Computed values

formula, space group, system, functional, remark, result
RbAu2SbSe4, No. 23, -, r2SCAN+rVV10, -, number of electrons in occupied 4p states per Rb atom 6.0; normalized first moment of the occupied Rb 4p projected density of states about the VBM -10.70 eV; number of electrons in occupied 5d states per Au atom 9.6; normalized first moment of the occupied Au 5d projected density of states about the VBM -3.16 eV; number of electrons in occupied 5s states per Sb atom 1.5; normalized first moment of the occupied Sb 5s projected density of states about the VBM -10.66 eV
La8RuRh2Pd, P2/m, -, r2SCAN, -, La–Ru nearest-neighbor distance 2.80 Å; La–Rh nearest-neighbor distance 2.83 Å; La–Pd nearest-neighbor distance 2.94 Å
MgZrZn17, R3m, -, r2SCAN, -, ΔEf -0.1 eV/atom
Cs4Nb3Si4O17, C2/m, -, r2SCAN, -, ⟨q_Bader⟩(Cs) 0.88 e; ⟨q_Bader⟩(Nb) 2.83 e; ⟨q_Bader⟩(Si) 3.32 e; ⟨q_Bader⟩(O) -1.49 e
KMgAsSe3, P21/m, -, r2SCAN+rVV10, -, conduction-band effective mass 0.31 mₑ
Sm2Te2S, Cmcm, -, r2SCAN+rVV10, 4f levels left out, calculated bandgap 0.2 eV
Ge2SeS, No. 26, -, r2SCAN+rVV10, -, valence band DOS mass 1.8 mₑ; effective valence band density of states (300 K) 5.9e+19 per cm³; energy spacing of the two uppermost valence bands 0.26 eV
Rb3AgNp2S6, C2/m, -, r2SCAN+rVV10 shifted to the HSE06 gap, -, refractive index n (λ → ∞) 2.29; ε∞ 5.23; RI at 589 nm 2.75; long-wavelength Δn 0.228; birefringence (λ = 589 nm) 0.995; photon energy at which the direct absorption coefficient reaches 1 μm⁻¹ 2.11 eV
CoGe2F6, C2/c, -, r2SCAN+U, -, electric field gradient Vzz at Co 8.93 ×10²¹ V/m²; Co-site field-gradient asymmetry parameter 0.17; size of the Co NMR quadrupolar coupling CQ 90.7 MHz; highest Co NQR frequency 19.4 MHz; electric field gradient Vzz at Ge -18.7 ×10²¹ V/m²; Ge-site field-gradient asymmetry parameter 0.64
Tl2HgPuS4, No. 10, -, r2SCAN+rVV10, -, magnitude of the Pu spin magnetic moment with spin-orbit coupling 3.83 μ_B
LaNbRh2Bi2, No. 31, -, r2SCAN, -, average atomic basin volume of lanthanum from Bader analysis 22.5 Å³; average atomic basin volume of niobium from Bader analysis 16.7 Å³; average atomic basin volume of rhodium from Bader analysis 22.3 Å³; average atomic basin volume of bismuth from Bader analysis 29.3 Å³
MoCu4, I4/mmm, -, r2SCAN, -, real part of the relative permittivity at 633 nm -12; ε″(633 nm) 23
GaPSe2S2, No. 1, -, r2SCAN+rVV10, -, conduction-band effective mass 0.82 mₑ
Sc5TiAs6, No. 12, -, r2SCAN, -, elastic constant C11 178 GPa; elastic constant C12 49.8 GPa; elastic constant C13 62.8 GPa; elastic constant C22 179 GPa; elastic constant C23 63.2 GPa; elastic constant C33 165 GPa
Eu3Rh2B2N3, I4/mmm, 151Eu Mössbauer spectrum, r2SCAN, -, ⟨δ⟩ relative to EuF3 -4.3 mm/s
Ni2VGe, No. 11, -, r2SCAN, -, net magnetic moment μ 0.0 μ_B/atom
Pd9BiSb2, P4/mmm, -, r2SCAN, -, ε2^inter(3 eV) 11; ε2^inter(5 eV) 7.2
Hf3CuAu2Zn3, No. 189, -, r2SCAN, -, N(EF) including spin-orbit coupling 0.25 per eV per atom
Ag2AuZn, No. 123, -, r2SCAN, -, minimum Ag–Ag interatomic distance 2.80 Å; Au–Zn nearest-neighbor distance 2.80 Å
Rb2HgNiF6, No. 225, -, r2SCAN+U, -, distance to the convex hull 0.0 meV per atom; density 5.71 g/cm3; ΔEf with SOC -2.416 eV/atom
BaAg2In, P63/mmc, -, r2SCAN, -, unscreened Drude plasma energy 4.70 eV; minimum unscreened ħω_p over polarizations 2.40 eV; lowest-energy plasmon 8.06 eV; −ε′/ε″ (633 nm) 0.50; solar absorptance of an opaque sample 38 %; luminous transmittance of a 10 nm thick film 46 %
BaSr2O3, Immm, -, r2SCAN, -, density of states effective mass for electrons 0.74 mₑ; CB effective density of states at 300 K 1.6e+19 per cm³; energy separation to the next conduction band 1.07 eV; effective mass (holes) 0.99 mₑ; valence band DOS mass 8.0 mₑ; effective valence band density of states (300 K) 5.6e+20 per cm³
CoWO3F2, Cmcm, -, r2SCAN+U shifted to the HSE06 gap, -, refractive index along the a axis at 589 nm 1.99; refractive index for 589 nm light polarised parallel to the b-axis 1.97; index of refraction along c at a wavelength of 589 nm 2.05
HfMn3, No. 156, -, r2SCAN, -, average atomic basin volume of hafnium from Bader analysis 15.6 Å³; average atomic basin volume of manganese from Bader analysis 15.5 Å³
KNa2LiFe2Ti2Si8O24, No. 9, -, r2SCAN+U, -, number of electrons in occupied 3p states per Si atom 0.9; normalized first moment of the occupied Si 3p projected density of states about the VBM -6.95 eV; number of electrons in occupied 2p states per O atom 5.1; normalized first moment of the occupied O 2p projected density of states about the VBM -5.00 eV
Tl3MnCl6, P-1, -, r2SCAN+U+rVV10, -, volume per atom 28 Å³ per atom
C14H34N4O4, No. 2, -, r2SCAN+rVV10 shifted to the HSE06 gap, -, "n (λ = 589 nm, E at 41° to c) 1.55; refractive index at 589 nm in a direction 27° from the a axis 1.62; principal refractive index at 589 nm (55° from b) 1.63"
LaCuSnS3, No. 11, -, r2SCAN, -, "B/G 2.04; longitudinal sound velocity vL 4.08 km s⁻¹; transverse elastic wave velocity vt 2.22 km s⁻¹; Debye-averaged speed of sound 2.48 km s⁻¹; Debye temperature TD 256 K; κL,min 0.57 W/m·K"
LaMg11Ni, No. 12, -, r2SCAN, "metallic, and in good metals electrons carry most of the heat", "B/G 1.65; longitudinal sound velocity vL 5.51 km s⁻¹; transverse elastic wave velocity vt 3.19 km s⁻¹; Debye-averaged speed of sound 3.54 km s⁻¹; Debye temperature TD 373 K; κL,min 0.83 W/m·K"
NH4MnPO4·H2O, No. 62, -, r2SCAN+U+rVV10, -, "band gap pressure coefficient 46.0 meV/GPa; calculated change in band gap per unit volumetric strain -2.39 eV; calculated V(∂Eg^dir/∂V) -2.51 eV; volume dependence of the magnetic moment, ∂ln m/∂ln V 0.03; K 52.0 GPa"
Na3HO, No. 11, -, r2SCAN, -, distance to the convex hull 69 meV per atom; E_coh 2.54 eV/atom; density 2.01 g/cm3
Sr2SnSe2S2, No. 11, -, r2SCAN+rVV10, -, average atomic basin volume of strontium from Bader analysis 19.5 Å³; average atomic basin volume of tin from Bader analysis 18.1 Å³; average atomic basin volume of selenium from Bader analysis 38.0 Å³; average atomic basin volume of sulfur from Bader analysis 30.6 Å³